Y6PbGe3Si4 in P1 | DFT-r2SCAN | lattice constant a: 5.808 Å | lattice constant b: 7.463 Å | lattice constant c: 8.263 Å | density: 5.730 g/cm³ | mean distance to the nearest neighbour: 2.654 Å | shortest distance from Si to its first shell of neighbours: 2.378 Å
HfW2O8 in P-3m1, trigonal | r2SCAN+D3(BJ) | calculated smallest direct gap: 4.211 eV
SiNH6F in R3m, rhombohedral | r2SCAN+D3(BJ) | calculated band gap: 5.51 eV
Rb2SI4 in I4/mmm, tetragonal | DFT-PBEsol | mean electron mass: 0.46 electron masses
PbP2O6 in P-31m, trigonal, pressurized to 7.5 GPa | DFT-PBEsol | lattice constant a: 4.522 Å | lattice constant c: 5.405 Å | density: 6.335 g/cm³ | mean distance to the nearest neighbour: 1.785 Å | mean distance from the P site to its 6 nearest neighbours: 1.700 Å [experiment: PbP2O6 (amorphous) at ambient pressure: density = 5 g/cm³ (melt-quenched glass)]
NiAs-type BaO in P63/mmc, -2.4% biaxial strain in the (11-20) plane | DFT-PBEsol | volume: 19.4 Å³ per atom
Ba2ZrO2Se2 in I4/mmm, tetragonal, in the unit cell of Sr2ZrO2Se2 | SevenNet-0 (machine-learned potential) | elastic constant C11: 223.7 GPa | elastic constant C12: 124.1 GPa | elastic constant C13: 53.08 GPa | elastic constant C33: 171.7 GPa | elastic constant C44: -3.63 GPa
Li9Mg2ZnO3 in P-3m1 | DFT-r2SCAN | volume: 13.2 Å³ per atom
ScTiPd6 in P4/mmm, tetragonal, biaxial ε_∥ = +2%, (001) plane | DFT-HSE06 | calculated band gap: 0.00 eV
Ti2Cu3 in I4/mmm, tetragonal, sheared by +0.75% between the [001] and [100] axes | HISS | density of states within about 0.2 eV of the Fermi level: 0.375 states/eV per atom | spin polarisation near the Fermi level: -10.10 % | largest spin moment on one atom: 0.797 μB
YPd5Se in P4/mmm, tetragonal | HSEsol | density of states within about 0.2 eV of the Fermi level: 0.355 states/eV per atom
CBr3F in Pnma, orthorhombic, pressurized to 6 GPa | HSE06+D3(BJ) | calculated band gap: 4.62 eV